Computed values

formula; symmetry; system; method; remark; result; measured
Sc3Ir2In3; No. 189; -; SevenNet-l3i5 (machine-learned potential); -; incompressibility 94 GPa; -
Ni4CuAl3; No. 123; -; MACE-MPA-0 (machine-learned potential); -; "elastic stiffness constant C44 115.3 GPa; ν (Hill average) 0.339"; -
c-Zr3N4; No. 220; -; GW (G₀W₀@r²SCAN); -; calculated E_g 1.16 eV; "band gap 1.6 eV (cubic Th3P4 type, direct; spectroscopy combined with theory, soft X-ray spectroscopy)"
chalcopyrite AgAlTe2; -; at 4 GPa; r2SCAN; -; volume change -6.849 %; -
PbSi5C6; No. 115; -; TASK; doubtful; hole effective mass m_h* harmonically averaged over directions 0.790 m_e; -
Ca2HfZrP4; No. 10; on the lattice of Sr2HfZrP4; HSE06; -; average DOS within approximately ±0.2 eV of the Fermi level 0.052 states/eV per atom; -
Cs4Pt2S2TeSe; No. 8; -; mBJ; doubtful; hole effective mass m_h* harmonically averaged over directions 1.370 m_e; -
AcKSe2; R-3m; -2% biaxial strain in the (0001) plane; RS-DDH; -; calculated direct gap E_g,dir 3.986 eV; -
Ba2CrSbO6; No. 225; -0.75% biaxial strain in the (111) plane; PBE0; -; calculated E_g 3.57 eV; -
Hg2Be3S3Te2; No. 160; -; LDA; -; calculated E_g 0.00 eV; -
WRuNi2; I-4m2; -; MS-B86bl; -; formation energy from the elements -0.04 eV/atom; -
LaSbO3; No. 160; -; r2SCAN; without LO-TO splitting; highest Γ-point phonon frequency 682 1/cm; -
Pd5Ag3; No. 65; +1.6% uniaxial strain along [010]; HISS; -; calculated E_g 0.00 eV; -
MoVS2Se2; P3m1; at 1 GPa; BEEF-vdW; -; net spin moment 0.15 μ_B/atom; -
Ti2Ag; I4/mmm; -; PBEsol; -; "ρ_ph(300 K) in the ab plane 28.60 μΩ cm; phonon-limited resistivity along the c axis at room temperature 19.13 μΩ cm; total EPC strength λ 0.338; electronic mean free path ℓ at room temperature 6.426 nm"; -
Ba4Cu2AsP; No. 10; -; r2SCAN; -; calculated direct gap E_g,dir 0.866 eV; -
V5Mo3; No. 25; -; PBEsol; -; "average DOS within approximately ±0.2 eV of the Fermi level 1.010 states/eV per atom; VRH shear modulus G 65.54 GPa; E_Hill 179.4 GPa; ν (Hill average) 0.368; longitudinal acoustic velocity (polycrystalline average) 6.199 km/s; polycrystalline shear wave velocity 2.830 km/s"; -
C2SbO3; No. 12; -; GW (G₀W₀@HSE06); -; calculated E_g 4.61 eV; -
MnCo2; No. 227; -; r2SCAN; without LO-TO splitting; highest Γ-point phonon frequency 411 1/cm; -
MnCoNiTl; F-43m; on the lattice of MnCoNiSn; LDA; -; net spin moment 1.15 μ_B/atom; -
Be2STe; No. 122; +2.4% biaxial strain in the (001) plane; r2SCAN; -; "strain energy E_s 8.481 meV per atom; direction-averaged in-plane stress σ_ip (positive for tension) 3.007 GPa"; -
SnZnSe2; No. 160; at 2 GPa; rVV10; without LO-TO splitting; highest Γ-point phonon frequency 232 1/cm; -
MgSr2Al7; P-4m2; -; LDA; doubtful; average DOS within approximately ±0.2 eV of the Fermi level 0.258 states/eV per atom; -
Hg2SiSe4; No. 82; -; MACE-MPA-0 (machine-learned potential); -; formation energy from the elements -0.31 eV/atom; -